First-principles data

According to r²SCAN ΔSCF on r²SCAN+rVV10 geometries, a surface Hf atom (bonded to 4 O and 2 F, and to N of the adsorbate; 3.3 Å below the adsorbate-free surface's top heavy atom) beside intact adsorbed N2H4 on amorphous HfO₂ with a surface fluorine density of 6.7 nm⁻² (adsorbed at an areal density of 0.84/nm²) (remark: its lab check passed, but had no case like this; one small patch, and a learned potential made the glass; the surface is metastable, as it has a lower form; its calibration, in a metal, may not carry over; a bond of the surface opens; less sure for a transition metal in a compound) has a Hf 4f7/2 core ionization energy (relative to the vacuum level of the surface with no adsorbate, calibrated using one experimental peak) of 22.62 eV.